First-principles data

According to r2SCAN, monoclinic zirconia has a shortest Zr–X distance (X any atom) of 2.054 Å.